Simulation summary

rhombohedral SnGe6 (space group R-3m) by r²SCAN -> unit-cell parameter a 4.109 Å, c-axis lattice parameter 70.56 Å
monoclinic La8Ag2Al (space group C2/m), (010)-oriented surface, 7.7 Å film by r2SCAN+SOC (remark: doubtful: the cells may differ in a second way, such as a distortion that only some of them made, so their differences needn't come from the stated change) -> vacuum work function 2.9 eV
Y3GaSi3 (space group Imm2) by r²SCAN -> density of electronic states g(E) within roughly 0.4 eV on either side of the Fermi level 0.423 states/eV per atom
monoclinic Zr2Se3Te (space group C2/m) by MS-B86bl (remark: doubtful: it includes the strain energy of another functional's geometry) -> ΔE_f -1.2 eV per atom
orthorhombic Ti2Pt3 (space group Cmcm) by GGA-PBEsol -> average volume per atom 15 Å^3/atom
Au2CuSn4 (space group C2/m), (110) surface, 11.6 Å film by HSE -> vacuum work function 4.2 eV
monoclinic HfSn3S6Se2 (space group Pm), neutral Va_Sn defect (next to 6 S), 24-atom cell, from the pure elements by r2SCAN+D3(BJ) -> formation enthalpy 3.9 eV
monoclinic Al8Sb3P5 (space group C2) by DFT-LDA (remark: doubtful: it includes the strain energy of another functional's geometry) -> ΔE_f -0.3 eV per atom
tetragonal ZrVAg (space group P4/nmm), Mo_V defect, 1 in 8 by r2SCAN+SOC (remark: doubtful: it includes the strain energy of another functional's geometry) -> substitution energy E_sub -0.3 eV
orthorhombic K2CuSb (space group Cmcm), Ba_K defect, 1 in 16 by HSE -> calculated largest energy gap near the Fermi level 1.565 eV, calculated highest occupied to lowest unoccupied eigenvalue gap 0.000 eV
orthorhombic CoRu2PtNi3 (space group Imm2) by r²SCAN -> density of electronic states g(E) within roughly 0.4 eV on either side of the Fermi level 1.195 states/eV per atom, spin polarization around the Fermi energy -15.72 %, maximum spin magnetic moment on a single atom 1.999 μB, excess enthalpy over a mechanical mixture of Imm2 CoPt3Ni3 and Imm2 CoRu3Ni3 42.34 meV/atom
tetragonal MgLa2Co2 (space group P4/mbm), (101)-oriented surface, 8.7 Å film by HSE -> calculated E_gap 0.0 eV